GGA-PBE run on TiGeO4 (Pmmm, No. 47), -1% uniaxial strain along [100] finished: hole mass (harmonic mean over directions) = 1.847 m_e, energy relative to the unstrained cell = 1.294 meV/atom, uniaxial stress, positive in tension = -3.914 GPa
GGA-PBE run on PbSi2N4 (P21/m, No. 11) finished: hole mass (harmonic mean over directions) = 1.431 m_e
r2SCAN meta-GGA run on Ca3ZrSn2O9 (Cmmm, No. 65), on the lattice of Pb3ZrSn2O9 (remark: doubtful) finished: hole mass (harmonic mean over directions) = 1.240 m_e
GGA-PBE run on TiGe2O6 (C222, No. 21) (remark: doubtful) finished: hole mass (harmonic mean over directions) = 3.572 m_e
GLLB-SC run on NbWReS6, free-standing 2D crystal, +1.2% biaxial strain in its plane finished: hole mass (harmonic mean over directions) = 3.010 m_e
GGA-PBE run on Cd4S3Se (P-43m, No. 215), +1% uniaxial strain along [110] finished: hole mass (harmonic mean over directions) = 0.246 m_e, energy relative to the unstrained cell = 0.345 meV/atom, uniaxial stress, positive in tension = 0.465 GPa
DFT-LDA run on demicheleite-(I) (bismuth sulfide iodide) (remark: doubtful) finished: hole mass (harmonic mean over directions) = 0.503 m_e
PBE+D2 run on Ge2PBr, free-standing 2D crystal (remark: doubtful) finished: hole mass (harmonic mean over directions) = 0.424 m_e
GLLB-SC run on SnGeO2 (Cmc21, No. 36) finished: hole mass (harmonic mean over directions) = 0.997 m_e
DFT-LDA run on In3GaSe4 (P3m1, No. 156), -2% biaxial strain in the (0001) plane finished: hole mass (harmonic mean over directions) = 0.151 m_e
rev-vdW-DF2 run on WMoTe4 (C2/m, No. 12) (remark: doubtful) finished: hole mass (harmonic mean over directions) = 1.521 m_e
rev-vdW-DF2 run on W2Se3Te (P3m1, No. 156), -0.5% biaxial strain in the (0001) plane finished: hole mass (harmonic mean over directions) = 1.114 m_e, energy relative to the unstrained cell = 0.761 meV/atom, mean in-plane stress, positive in tension = -1.056 GPa
GGA-PBE run on β-trisilicon tetranitride (P63/m, No. 176), -1% biaxial strain in the (10-10) plane finished: hole mass (harmonic mean over directions) = 1.060 m_e, energy relative to the unstrained cell = 3.223 meV/atom, mean in-plane stress, positive in tension = -4.795 GPa
GGA-PBE run on MgZn5O6 (Cm), +0.8% biaxial strain in the (001) plane finished: hole mass (harmonic mean over directions) = 0.578 m_e, energy relative to the unstrained cell = 1.055 meV/atom, mean in-plane stress, positive in tension = 1.630 GPa
GLLB-SC run on MgZn3S3Se (Pm, No. 6) finished: hole mass (harmonic mean over directions) = 0.468 m_e
r2SCAN meta-GGA run on BaCaW2O8 (I-4, No. 82), at 10 GPa finished: hole mass (harmonic mean over directions) = 1.765 m_e